First-principles data

Formula & Case & Method & Bond distance of the new In-N bond in the product state [Å] \\
\hline
bixbyite-structure In$_2$O$_3$(111) surface hydroxylated with 3.4 bridge-bonded OH per nm² & reaction OH* + NH3 → NH2* + H2O (surface group's replacement), 1.78 nm² simulation cell & r2SCAN+rVV10 & 2.31 \\